{"formula": "Zr₆CuAs₂", "sg": "P6̄2m", "case": "(101̄0) facet, 6.4 Å thick", "xc": "hybrid DFT (HSE06)", "E_vac − EF [eV]": 3.61}